{"formula": "KNa₃O₂", "sg": "Imma", "xc": "r2SCAN+D3(BJ)", "remark": "doubtful: it includes the strain energy of another functional's geometry", "E_mix (ref. K₂O and Na₂O, both P42/mnm) [meV/atom]": 26.61}